First-principles data

HSE06 on r2SCAN geometries gives an In atom (bonded to 5 O; 3.48 Å from the defect) at an O vacancy holding two H (charge 0; as two H on metals; the missing O was bonded to 1 In and 3 Zn; nearest metals Zn at 1.9 Å, In at 2.0 Å, Zn at 2.1 Å, Zn at 2.9 Å and Zn at 3.1 Å) in amorphous InGaZnO4 of low density (4.75 g/cm³) (remark: such values missed their lab check, which had only other elements; a learned potential made the glass) a nuclear quadrupole interaction constant C_Q(¹¹⁵In) of 257 MHz.